Computed values

TiN(111), with a full layer of O in the places of the next N, and H on one O in three, carrying the product of O-H* + Ru(acac)2(CO)2 → O-Ru(acac)(CO)2* + Hacac, reaction Ru(acac)(CO)2* + H2 → RuH(CO)2* + Hacac, 1.62 nm² cell, gas at 10 Pa; transition-state theory on rev-vdW-DF2//r2SCAN+rVV10 (remark: not checked against measurements; the precursor's own reaction is doubtful); base-10 logarithm of the per-site net rate in s⁻¹ at 150 °C, assuming no competing reactions: -9.5; base-10 logarithm of the per-site net rate in s⁻¹ at 250 °C, assuming no competing reactions: -7.2; base-10 logarithm of the per-site net rate in s⁻¹ at 350 °C, assuming no competing reactions: -5.6; base-10 logarithm of the per-site net rate in s⁻¹ at 450 °C, assuming no competing reactions: -4.5